Simulation summary

Q: What does r2SCAN give for CrBaSb₂ (No. 139) (remark: doubtful: it includes the strain energy of another functional's geometry)?
A: The formation energy is -0.62 eV per atom.

Q: What does PBE give for NbTaP₂ (No. 44)?
A: The formation energy is -1.01 eV per atom.

Task: estimate the r2SCAN result for ZrSi3O8 (Immm).
Answer: formation energy -2.93 eV per atom

Q: What does LDA give for SbPN₂Cl₄ (No. 8) (remark: doubtful: it includes the strain energy of another functional's geometry)?
A: The formation energy is -0.45 eV per atom.

Task: estimate the PBEsol result for NbTaK₂O₆ (No. 225).
Answer: formation energy -2.67 eV per atom

Task: estimate the PBEsol result for BiPd₂Y₂Sb (No. 160).
Answer: formation energy -1.07 eV per atom

Q: What does r2SCAN give for TiSnSr₃O₇ (No. 107) (remark: doubtful: it includes the strain energy of another functional's geometry)?
A: The formation energy is -3.01 eV per atom.

Q: What does PET-OMAD-S (machine-learned potential) give for Al3PAs2 (P3m1)?
A: The formation energy is -0.47 eV per atom.

Q: What does PBEsol give for Mg2SnTe3 (Immm)?
A: The formation energy is -0.63 eV per atom.

Q: What does r2SCAN give for In₂EuSiGe (No. 107) (remark: doubtful: it includes the strain energy of another functional's geometry)?
A: The formation energy is -0.21 eV per atom.

Q: What does PBE+U give for VPdPb₃O₆ (No. 167)?
A: The formation energy is -1.43 eV per atom.

Task: estimate the PW91 result for Pb7C (Amm2).
Answer: formation energy 0.51 eV per atom